1. (1 1 0) Mg₃Ru₂ surface [P4₁32], outermost layer half a plane of Mg, subsurface Mg, 2 Mg and 2 Ru: r²SCAN workfunction 3.5 eV
2. (10-10) PrCuCd surface [P-62m], outermost layer Cd, subsurface Cu and, on the other side, outermost layer PrCuCd, subsurface Cd: r²SCAN mean surface excess energy per unit area 1.10 J m-2, directionally averaged mean tensile surface stress f 0.6 N/m
3. zinc-blende AlAs, O_As–Te_As pair: HSE06 (remark: shallow levels aren't counted) highest thermodynamically stable charge state 2 e
4. SrAg₃As₂ [C2/m], V_Sr⁰, Sr-rich limit: r²SCAN E_f 3.6 eV